DFT results

SiO* → O* + Si* on Al/Ni-terminated NiAl(110); RPBE//rev-vdW-DF2; activation energy from the adsorbed reactant: 0.61 eV; apparent activation energy relative to the gas-phase reactant: -1.04 eV
two-layer PtSe2 with antiparallel alignment and atomic planes ordered AbC AcB from bottom to top, under a vertical pressure of 1 GPa, sites lettered from the bottom, anions in capitals; HSE06 on r2SCAN+rVV10 geometries (remark: not checked against measurements); V_top − V_bottom (mean electrostatic potential at each layer's atoms): 95.1 mV
Pca2_1 HfO2 (111) slab in vacuum (2 cation layers), polar axis c, bare; r2SCAN+rVV10 (remark: not checked against measurements); cation layer 1 effective coordination number (layers numbered from the +P face): 5.6; cation layer 2 effective coordination number (layers numbered from the +P face): 5.7
amorphous In-Ga-Zn-O (In:Ga:Zn = 2:1:2), O atom (bonded to 2 In, 1 Ga and 1 Zn; 3.03 Å from the defect) at interstitial H (charge -1; as H on metal; nearest metals Ga at 1.7 Å, Ga at 1.8 Å, In at 2.7 Å, Zn at 3.0 Å and Ga at 3.3 Å); HSE06 on r2SCAN geometries (remark: such values missed their lab check; a learned potential made the glass; usually not the lowest form at this charge); oxygen-17 quadrupolar coupling C_Q: 1.88 MHz
amorphous In-Zn oxide (In:Zn = 1:3), O atom (bonded to 4 Zn; 3.28 Å from the defect) at an O vacancy (charge +2; the missing O was bonded to 4 Zn; nearest metals Zn at 2.4 Å, Zn at 2.5 Å, Zn at 2.6 Å, Zn at 2.6 Å and Zn at 3.3 Å); HSE06 on r2SCAN geometries (remark: such values missed their lab check; a learned potential made the glass; includes a lasting rearrangement of the glass); oxygen-17 quadrupolar coupling C_Q: 2.33 MHz
single Cu atom adsorbed on a pseudomorphic Pd single layer on Cu(100); r2SCAN+rVV10 (remark: not checked against measurements; a lower route may have been missed; the adatom is partly embedded, or the surface buckles under it; the added element's arrangement is assumed); adatom migration barrier for hopping in the most favourable direction: 0.549 eV
α-cristobalite SiO2(101) slab terminated by 4.9 single Si–OH groups per nm² of surface, etch step (*NH)(*O)2SiF + H2O(g) → (*NH)(*O)SiF(OH) + *OH (H2O breaking the Si-O back bond; NH in place of one of the site's O neighbours), 1.63 nm² cell; r2SCAN+rVV10; theoretical band gap of the thin slab before the reaction step, including surface states: 5.99 eV; theoretical E_gap (thin slab, incl. surface states, TS): 5.74 eV; theoretical post-reaction thin-slab bandgap (products adsorbed, surface states included): 5.84 eV
uncovered Rh(111) surface, reaction TiCl3* → TiCl2* + Cl* (further dissociation; following TiCl4 → TiCl3* + Cl*; the grafted Ti is bonded to three Rh of the surface), 0.99 nm² cell; transition-state theory on r2SCAN+rVV10 (remark: not checked against measurements; r2SCAN+rVV10's magnetism here may be an artefact); log10 of k in 1/s for the activated step at a temperature of 100 °C: 11.0; log10 of k in 1/s for the activated step at a temperature of 200 °C: 11.3; log10 of k in 1/s for the activated step at a temperature of 300 °C: 11.4; log10 of k in 1/s for the activated step at a temperature of 400 °C: 11.5
Sr-doped polar orthorhombic Hf0.5Zr0.5O2 (Pca2₁) with Sr on 6.25% of cation sites and charge-compensating vacancies on 3.12% of O sites, (001) film at -2% biaxial strain, one quasi-random Hf15Zr15Sr2O62 cell; r2SCAN+rVV10; average dynamical charge of Sr, Born (transverse): 2.66 e; average dynamical charge of Hf, Born (transverse): 5.19 e; average dynamical charge of Zr, Born (transverse): 5.27 e; average dynamical charge of O, Born (transverse): -2.62 e
I(ads) layer on the Mo/Si-terminated (110) facet of tetragonal MoSi2, 1.25 nm² cell; optB88-vdW//rev-vdW-DF2 (remark: not checked against measurements); average formation energy per adsorbate at a coverage of 5.6 nm⁻², relative to gas-phase I2: -1.83 eV; average formation energy per adsorbate at a coverage of 6.4 nm⁻², relative to gas-phase I2: -1.60 eV; average formation energy per adsorbate at a coverage of 7.2 nm⁻², relative to gas-phase I2: -1.47 eV
nitrogen ingress at the (0001) face of ruthenium, 1.7 N atoms/nm², from its most stable site up to 2.15 Å deep to that 2.15 to 4.3 Å deep; r2SCAN+rVV10 + harmonic transition-state theory on rescaled rev-vdW-DF2 geometries and vibrations; common logarithm of the first-order rate constant (s⁻¹) at 200 °C: -14.6; common logarithm of the first-order rate constant (s⁻¹) at 300 °C: -9.8; common logarithm of the first-order rate constant (s⁻¹) at 400 °C: -6.4
the Σ37 (610)[001] symmetric tilt grain boundary in CsCl-type RhAl; r2SCAN; minimum Al-Al distance: 2.62 Å; minimum Al–Rh separation: 2.45 Å; minimum Rh-Rh distance: 2.59 Å